Computed values

reaction Cu(dmap)2* → Cu(CH3N(CH3)CH2C(CH3)O)(dmap)* + H* on Al-terminated θ-CuAl2(001) precovered with 16.4 H per nm², 1.83 nm² cell, dmap: 1-dimethylamino-2-propoxide | harmonic transition-state theory on optB88-vdW//rev-vdW-DF2 (remark: the same calculation in rev-vdW-DF2 missed its lab check on clean surfaces' barriers; the saddle has no imaginary mode on a rigid slab; the surface itself rearranges; the layer rearranges into a higher form than its reference, and a lower one may exist; may include a further rebuilding of the surface; may be too fast, as any rise to the separated fragments isn't counted) | log10(reaction probability per collision from the gas) at 300 °C, site blocking by the layer ignored: 0.0
the reaction MoO2I2* → MoOI2* + O* on Mo(110) precovered with 14.3 Al per nm², 1.12 nm² cell | harmonic transition-state theory on rev-vdW-DF2 (remark: this method missed its lab check on clean surfaces' barriers; may be too fast, as any rise to the separated fragments isn't counted) | common logarithm of the reaction probability per molecule striking the surface from the gas at 300 °C: 0.0
elementary step MoO$_{2}$Cl$_{2}$* → MoO$_{2}$Cl* + Cl* on the Si termination of tetragonal MoSi$_{2}$(112) at 5.6 nm⁻² I precoverage, A = 1.24 nm² | harmonic transition-state theory on RPBE//rev-vdW-DF2 (remark: the surface itself rearranges; the layer rearranges into a higher form than its reference, and a lower one may exist; the search may have missed a lower arrangement of the layer; only an estimate, as no saddle converged; may be too fast, as any rise to the separated fragments isn't counted; further bonds break past the saddle) | log10(reaction probability per collision from the gas) at 300 °C, site blocking by the layer ignored: -20.3
reaction Al(CH3CH(CH2)CH3)3* → Al(CH3CH(CH2)CH3)2* + CH3CH(CH2)CH3* on Al/Ni-terminated NiAl(110) precovered with 1.8 CH3CH(CH2)CH3 per nm², A = 1.64 nm² | harmonic transition-state theory on RPBE//rev-vdW-DF2 (remark: may be too fast, as any rise to the separated fragments isn't counted) | log10(reaction probability per collision from the gas) at 300 °C, site blocking by the layer ignored: -18.2
CH$_{3}$CH$_{2}$I* → CH$_{2}$CH$_{2}$I* + H* on Ru(0001) at a precoverage of 1.3 COD per nm², 1.59 nm² cell, cod: 1,5-cyclooctadiene | harmonic transition-state theory on optB88-vdW//rev-vdW-DF2 (remark: the same calculation in rev-vdW-DF2 missed its lab check on clean surfaces' barriers; any barrier to entering the layer is left out; the saddle is mainly another motion than the bond's breaking; may be too fast, as any rise to the separated fragments isn't counted; a reactant or product has no intact minimum; further bonds break past the saddle) | log10(reaction probability per collision from the gas) at 300 °C, site blocking by the layer ignored: 0.0
Rh(CH$_{2}$CHCH$_{2}$)(CO)$_{2}$* ⟶ Rh(CH$_{2}$CHCH)(CO)$_{2}$* + H* on a 7.6 nm⁻² I-precovered, Si-terminated RhSi(011) surface (MnP type, b < a < c), A = 1.58 nm² | harmonic transition-state theory on optB88-vdW//rev-vdW-DF2 (remark: the same calculation in rev-vdW-DF2 missed its lab check on clean surfaces' barriers; the layer rearranges into a higher form than its reference, and a lower one may exist; only an estimate, as no saddle converged; may be too fast, as any rise to the separated fragments isn't counted) | log10(reaction probability per collision from the gas) at 300 °C, site blocking by the layer ignored: -27.7
the reaction Co(tmeda)Cl2* → CoCl2* + tmeda* on Co/Si-terminated CoSi(100) precovered with 20.5 Co per nm², 1.56 nm² cell, tmeda: tetramethylethylenediamine | harmonic transition-state theory on optB88-vdW//rev-vdW-DF2 (remark: the same calculation in rev-vdW-DF2 missed its lab check on clean surfaces' barriers; only an estimate, as no saddle converged; may be too fast, as any rise to the separated fragments isn't counted) | common logarithm of the reaction probability per molecule striking the surface from the gas at 300 °C: 0.0
reaction Ru(chd)(CO)3* → Ru(cyclo[CH2CHCHCHCHCH])(CO)3* + H* on Al-terminated RuAl(100) precovered with 1.2 chd per nm², 1.61 nm² cell, chd: 1,3-cyclohexadiene | harmonic transition-state theory on rev-vdW-DF2 (remark: this method missed its lab check on clean surfaces' barriers; any barrier to entering the layer is left out; may be too fast, as any rise to the separated fragments isn't counted) | log10(reaction probability per collision from the gas) at 300 °C, site blocking by the layer ignored: -3.5
reaction Ti(CH3)Cl3* → Ti(CH2)Cl3* + H* on Al-terminated γ-TiAl(110) precovered with 8.8 Cl per nm², A = 1.37 nm² | harmonic transition-state theory on rev-vdW-DF2 (remark: this method missed its lab check on clean surfaces' barriers; the layer has a lower arrangement that the search missed; the surface itself rearranges; counts from the reactant's rearranged layer; the search may have missed a lower arrangement of the layer; may include a further rebuilding of the surface; the layer is metastable; may be too fast, as any rise to the separated fragments isn't counted) | log10(reaction probability per collision from the gas) at 300 °C, site blocking by the layer ignored: -11.0
Si$_{2}$Cl$_{6}$* → SiCl$_{2}$SiCl$_{3}$* + Cl* on Si-terminated C54-TiSi$_{2}$(111) with 5.1 I/nm² preadsorbed, A = 1.36 nm² | harmonic transition-state theory on RPBE//rev-vdW-DF2 (remark: the layer rearranges into a higher form than its reference, and a lower one may exist; only an estimate, as no saddle converged; may be too fast, as any rise to the separated fragments isn't counted) | log10(reaction probability per collision from the gas) at 300 °C, site blocking by the layer ignored: -40.5
elementary step Si$_{3}$H$_{8}$* → SiH$_{3}$SiHSiH$_{3}$* + H* on the Si termination of tetragonal WSi$_{2}$(112) at 6.4 nm⁻² Br precoverage, A = 1.24 nm² | harmonic transition-state theory on rev-vdW-DF2 (remark: this method missed its lab check on clean surfaces' barriers; the layer has a lower arrangement that the search missed; the surface itself rearranges; the layer rearranges into a higher form than its reference, and a lower one may exist) | log10(reaction probability per collision from the gas) at 300 °C, site blocking by the layer ignored: -10.5
Co(CO)$_{4}$* → Co(CO)$_{3}$* + CO* on Al/Co-terminated CoAl(110) with 17.6 Co/nm² preadsorbed, A = 0.91 nm² | harmonic transition-state theory on rev-vdW-DF2 (remark: this method missed its lab check on clean surfaces' barriers; may be too fast, as any rise to the separated fragments isn't counted) | common logarithm of the reaction probability per molecule striking the surface from the gas at 300 °C: 0.0
the reaction HCOOH* → COOH* + H* on Ir(111) precovered with 1.9 (MeCp) per nm², 1.61 nm² cell | harmonic transition-state theory on RPBE//rev-vdW-DF2 (remark: any barrier to entering the layer is left out) | log10(reaction probability per collision from the gas) at 300 °C, site blocking by the layer ignored: -12.4
the reaction Si3H8* → SiH3SiH2SiH2* + H* on Si-terminated NiSi2(111) precovered with 15.6 Ni per nm², 1.15 nm² cell | harmonic transition-state theory on RPBE//rev-vdW-DF2 | common logarithm of the reaction probability per molecule striking the surface from the gas at 300 °C: 0.0
the reaction SiH2Cl2* → SiH2Cl* + Cl* on Ni/Si-terminated NiSi(111) precovered with 6.9 Cl per nm², 1.16 nm² cell | harmonic transition-state theory on RPBE//rev-vdW-DF2 | log10(reaction probability per collision from the gas) at 300 °C, site blocking by the layer ignored: -26.2
the reaction Rh(acac)(cod)* → Rh(acac)* + cod* on Rh(111) precovered with 1.3 acac per nm², 1.57 nm² cell, acac: acetylacetonate, cod: 1,5-cyclooctadiene | harmonic transition-state theory on RPBE//rev-vdW-DF2 (remark: may be too fast, as any rise to the separated fragments isn't counted) | log10(reaction probability per collision from the gas) at 300 °C, site blocking by the layer ignored: -37.6
surface reaction SiHCl$_{3}$_ad → SiCl$_{3}$_ad + H_ad on Si-terminated TaSi$_{2}$(10-12) in the presence of 17.7 coadsorbed Ta per nm², A = 1.53 nm² | harmonic transition-state theory on r2SCAN+rVV10//rev-vdW-DF2 (remark: the same calculation in rev-vdW-DF2 missed its lab check on clean surfaces' barriers; the layer has a lower arrangement that the search missed; the surface itself rearranges; the path may rise further; only an estimate, as no saddle converged; may be too fast, as any rise to the separated fragments isn't counted) | common logarithm of the reaction probability per molecule striking the surface from the gas at 300 °C: 0.0
reaction ScCp3* → ScCp2* + (Cp)* on Al/Sc-terminated Al3Sc(111) precovered with 6.9 CH3 per nm², A = 2.03 nm² | harmonic transition-state theory on r2SCAN+rVV10//rev-vdW-DF2 (remark: the same calculation in rev-vdW-DF2 missed its lab check on clean surfaces' barriers; the surface itself rearranges; the layer rearranges into a higher form than its reference, and a lower one may exist; any barrier to entering the layer is left out; only an estimate, as no saddle converged; may be too fast, as any rise to the separated fragments isn't counted) | log10(reaction probability per collision from the gas) at 300 °C, site blocking by the layer ignored: -8.4